Within HSE06 on r²SCAN+rVV10 geometries, a vacancy of Al paired with O in place of N at the 180° domain wall on (10-10) in wurtzite AlN (the zigzag inversion boundary IDB*, charge -2, defect at (0.333, 0.667, 0) and (-0.333, 0.333, 0) of the non-polar parent's cell, one defect per 93 Å² of wall, wall moving held flat) (remark: not checked against measurements) is found to have a domain-wall propagation barrier in the absence of the defect, at equal wall area of 3.071 eV.
Nb-site Sn at the (112̄0) 180° domain boundary in R3c LiNbO₃ (Y-wall, charge state -1, defect site (0.5, 0.5, 0.5) in rhombohedral coordinates of the non-polar reference structure, 82 Å² wall area per defect) was studied in HSE06 on r²SCAN+rVV10 geometries (remark: not checked against measurements), where its domain-wall propagation barrier in the absence of the defect, at equal wall area equals 0.219 eV.
Within HSE06 on r²SCAN+rVV10 geometries, paired La_Hf and V_O at the 180° DW on (010) in o-Hf₀.₅Zr₀.₅O₂ (Pca2_1) (Pbca-like DW, reversed tetragonal mode, in-register polar layers, c-layered cations, q = +1, pair at nonpolar parent positions (0, 0, 0) and (0.25, -0.25, 0.25), O site (CN = 3), ADW = 53 Å² per pair, DW motion via the through-cation-plane O path) (remark: not checked against measurements) is found to have a domain-wall propagation barrier in the absence of the defect, at equal wall area of 0.849 eV.
Within r²SCAN+rVV10, Ti-for-Al substitution at the (101̄0) 180° domain wall of wurtzite-structure AlN (IDB* boundary (zigzag), defect carrying charge +1, sheet density of one defect per 93 Å², wall translated with a flat profile) (remark: not checked against measurements) is found to have a domain-wall propagation barrier in the absence of the defect, at equal wall area of 3.109 eV.
Within PBEsol on r²SCAN+rVV10 geometries, Y in place of Hf paired with a vacancy of O at the 180° domain wall on (110) in polar orthorhombic (Pca21) Hf0.5Zr0.5O2 (with the tetragonal pattern reversed and the polar layers in register, cations ordered in planes that alternate along c, charge +1, defect at (0, 0, 0) and (0.25, -0.25, -0.25) of the non-polar parent's cell, 3-fold O site, one defect per 74 Å² of wall, wall moving with oxygen crossing the cation plane) (remark: not checked against measurements; depends on the cell's width) is found to have a domain-wall propagation barrier in the absence of the defect, at equal wall area of 0.256 eV.
Li-site Nd at the (112̄0) 180° domain boundary in R3c LiNbO₃ (Y-wall, charge state +2, defect site (0.25, 0.25, 0.25) in rhombohedral coordinates of the non-polar reference structure, 82 Å² wall area per defect) was studied in LDA on r²SCAN+rVV10 geometries (remark: not checked against measurements), where its domain-wall propagation barrier in the absence of the defect, at equal wall area equals 0.141 eV.
a 180° domain wall on (213̄0) in wurtzite-type AlN containing a N vacancy (IDB*-type domain wall, kink period 2½ cells, stepping by propagation of existing kinks, biaxially strained -2% normal to the polar direction, charge +1, one defect for every 81 Å² of wall) was studied in r²SCAN on r²SCAN+rVV10 geometries (remark: not checked against measurements), where its domain-wall propagation barrier in the absence of the defect, at equal wall area equals 1.248 eV.
Within HSE06 on r²SCAN+rVV10 geometries, Y impurity replacing Hf at the 180° DW on (100) in the polar o-phase (Pca2_1) of HfO₂ (same tetragonal distortion in both domains, no polar-layer offset, q = -1, defect at nonpolar parent coordinates (0.5, 0, 0.5), 51 Å² of DW per defect, DW motion without O leaving its cation tetrahedron) (remark: not checked against measurements; depends on the cell's width) is found to have a domain-wall propagation barrier in the absence of the defect, at equal wall area of 0.337 eV.
Si in place of Hf at the 180° domain wall on (010) in polar orthorhombic (Pca21) HfO2 (with the tetragonal pattern kept and the polar layers in register, charge 0, defect at (0, 0, 0) of the non-polar parent's cell, one defect per 53 Å² of wall, wall moving with oxygen staying in its cation tetrahedron) was studied in r²SCAN+rVV10 (remark: not checked against measurements), where its domain-wall propagation barrier in the absence of the defect, at equal wall area equals 0.264 eV.
Within HSE06 on r²SCAN+rVV10 geometries, wurtzite AlN with a proton bonded to N at its 180° (112̄0) domain wall (armchair IDB, q = +1, 1 defect per 107 Å² of wall, rigid planar wall motion) (remark: not checked against measurements) is found to have a domain-wall propagation barrier in the absence of the defect, at equal wall area of 2.017 eV.
Fe_Ti substitutional defect at the 180° DW on (100) in tetragonal PbTiO₃ (a and b fixed to the SrTiO₃ lattice, q = -1, defect site (0.5, 0.5, 0.5) in the paraelectric reference cell, 65 Å² of wall per defect, wall kept planar as it moves) was studied in r²SCAN on r²SCAN+rVV10 geometries (remark: not checked against measurements), where its domain-wall propagation barrier in the absence of the defect, at equal wall area equals 0.330 eV.
Within r²SCAN+rVV10, paired Al_Hf and V_O at the 180° DW on (100) in o-HfO₂ (Pca2_1) (tetragonal mode preserved across the wall, polar layers in registry, charge state +1, defect pair at (0, 0, 0) and (0.25, -0.25, -0.25) in the nonpolar parent cell, 3-fold coordinated O site, one pair per 51 Å² of wall, wall motion with O remaining inside its cation tetrahedron) (remark: not checked against measurements; depends on the cell's width) is found to have a domain-wall propagation barrier in the absence of the defect, at equal wall area of 0.308 eV.
Within LDA on r²SCAN+rVV10 geometries, La impurity replacing Hf at the 180° DW on (010) in the polar o-phase (Pca2_1) of HfO₂ (with the tetragonal pattern kept and the polar layers in register, at -1% biaxial strain across the polar axis, charge -1, defect at (0, 0, 0) of the non-polar parent's cell, one defect per 53 Å² of wall, wall moving with oxygen staying in its cation tetrahedron) (remark: not checked against measurements) is found to have a domain-wall propagation barrier in the absence of the defect, at equal wall area of 0.128 eV.
Within PBEsol on r²SCAN+rVV10 geometries, Sc in place of Ga paired with O in place of N at the 180° domain wall on (10-10) in wurtzite GaN (the zigzag inversion boundary IDB*, charge +1, defect at (0.333, 0.667, 0) and (0.333, 0.667, -0.5) of the non-polar parent's cell, one defect per 99 Å² of wall, wall moving held flat) (remark: not checked against measurements) is found to have a domain-wall propagation barrier in the absence of the defect, at equal wall area of 3.305 eV.
Within LDA on r²SCAN+rVV10 geometries, a proton bound to O at the head-to-tail 90° domain wall on (011) in polar orthorhombic (Pca21) HfO2 (a twin that exchanges b and c, by the operation (a,c,b), charge +1, defect at (0.25, 0.75, 0.25) of the non-polar parent's cell, O site 3-fold in one domain and 4-fold in the other, one defect per 74 Å² of wall, wall moving with oxygen staying in its cation tetrahedron) (remark: not checked against measurements) is found to have a domain-wall propagation barrier in the absence of the defect, at equal wall area of 0.088 eV.
a proton bound to oxygen at the 180-degree domain wall on (010) in polar orthorhombic (Pca21) ZrO₂ (defect of charge +1 at the 4-coordinated O site (0.25, 0.25, 0.25) in paraelectric parent coordinates, one per 54 Å² of Pbca-like wall, tetragonal pattern inverted, polar layers unshifted, oxygen traversing the cation plane as the wall advances) was studied in LDA on r²SCAN+rVV10 geometries (remark: not checked against measurements), where its domain-wall propagation barrier in the absence of the defect, at equal wall area equals 0.690 eV.
Within PBEsol on r²SCAN+rVV10 geometries, Ti in place of Hf at the 180° domain wall on (100) in polar orthorhombic (Pca21) HfO2 (with the tetragonal pattern kept and the polar layers in register, charge 0, defect at (0, 0, 0) of the non-polar parent's cell, one defect per 51 Å² of wall, wall moving with oxygen staying in its cation tetrahedron) (remark: not checked against measurements; depends on the cell's width) is found to have a domain-wall propagation barrier in the absence of the defect, at equal wall area of 0.321 eV.
scandium replacing aluminum paired with oxygen replacing nitrogen at the 180-degree domain wall on (213̄0) in wurtzite AlN (IDB*, kink density 1 per 2.5 cells, wall displacement via kink migration, defect charge state q = +1, located at (0.333, 0.667, 0) and (-0.333, 0.333, 0) in the non-polar reference (parent) cell, wall coverage one per 123 Å²) was studied in r²SCAN on r²SCAN+rVV10 geometries (remark: not checked against measurements), where its domain-wall propagation barrier in the absence of the defect, at equal wall area equals 1.519 eV.
Within PBEsol on r²SCAN+rVV10 geometries, Gd in place of Hf at the head-to-tail 90° domain wall on (011) in polar orthorhombic (Pca21) HfO2 (a twin that exchanges b and c, by the operation (a,c,b), charge -1, defect at (0, 0, 0) of the non-polar parent's cell, one defect per 74 Å² of wall, wall moving with oxygen staying in its cation tetrahedron) (remark: not checked against measurements) is found to have a domain-wall propagation barrier in the absence of the defect, at equal wall area of 0.079 eV.
Al in place of Hf at the head-to-tail 90° domain wall on (011) in polar orthorhombic (Pca21) Hf0.5Zr0.5O2 (a twin that exchanges b and c, by the operation (a,c,b), cations ordered in planes that alternate along a, charge -1, defect at (0, 0, 0) of the non-polar parent's cell, one defect per 75 Å² of wall, wall moving with oxygen staying in its cation tetrahedron) was studied in r²SCAN on r²SCAN+rVV10 geometries (remark: not checked against measurements), where its domain-wall propagation barrier in the absence of the defect, at equal wall area equals 0.054 eV.
Be-for-Al substitution at the (101̄0) 180° domain wall of wurtzite-structure AlN (IDB* boundary (zigzag), defect carrying charge -1, sheet density of one defect per 185 Å², wall translated with a flat profile) was studied in PBEsol on r²SCAN+rVV10 geometries (remark: not checked against measurements), where its domain-wall propagation barrier in the absence of the defect, at equal wall area equals 5.594 eV.
F in place of O at the head-to-tail 90° domain wall on (101) in tetragonal PbTiO3 (charge +1, defect at (0.5, 0, 0.5) of the non-polar parent's cell, one defect per 89 Å² of wall) was studied in PBEsol on r²SCAN+rVV10 geometries (remark: not checked against measurements; a lower bound), where its domain-wall propagation barrier in the absence of the defect, at equal wall area equals 0.047 eV.
polar orthorhombic Pca2₁ Hf₀.₅Zr₀.₅O₂ with an O vacancy at the 180° domain wall on (010) (with the tetragonal pattern kept and the polar layers in register, cations ordered in planes that alternate along c, at +1% biaxial strain across the polar axis, charge +2, defect at (0.25, 0.75, 0.25) of the non-polar parent's cell, 3-fold O site, one defect per 53 Å² of wall, wall moving with oxygen staying in its cation tetrahedron) was studied in LDA on r²SCAN+rVV10 geometries (remark: not checked against measurements), where its domain-wall propagation barrier in the absence of the defect, at equal wall area equals 0.138 eV.
Within HSE06 on r²SCAN+rVV10 geometries, C-for-N substitution at the (101̄0) 180° domain wall of wurtzite-structure AlN (zigzag wall with the IDB* structure, biaxial strain ⊥ c = +2%, q = -1, wall area 93 Å²/defect, wall planarity enforced during motion) (remark: not checked against measurements) is found to have a domain-wall propagation barrier in the absence of the defect, at equal wall area of 2.491 eV.
Within r²SCAN on r²SCAN+rVV10 geometries, Gd impurity replacing Hf at the 180° DW on (110) in the polar o-phase (Pca2_1) of Hf₀.₅Zr₀.₅O₂ (with the tetragonal pattern reversed and the polar layers in register, cations ordered in planes that alternate along c, charge -1, defect at (0.5, 0.5, 0) of the non-polar parent's cell, one defect per 74 Å² of wall, wall moving with oxygen crossing the cation plane) (remark: not checked against measurements; depends on the cell's width) is found to have a domain-wall propagation barrier in the absence of the defect, at equal wall area of 0.262 eV.
Nb-site W at the (112̄0) 180° domain boundary in R3c LiNbO₃ (Y-wall, charge state +1, defect site (0, 0, 0) in rhombohedral coordinates of the non-polar reference structure, 82 Å² wall area per defect) was studied in LDA on r²SCAN+rVV10 geometries (remark: not checked against measurements), where its domain-wall propagation barrier in the absence of the defect, at equal wall area equals 0.141 eV.
Sr in place of Al at the 180° domain wall on (10-10) in wurtzite AlN (the zigzag inversion boundary IDB*, charge -1, one defect per 93 Å² of wall, wall moving held flat) was studied in r²SCAN on r²SCAN+rVV10 geometries (remark: not checked against measurements), where its domain-wall propagation barrier in the absence of the defect, at equal wall area equals 3.110 eV.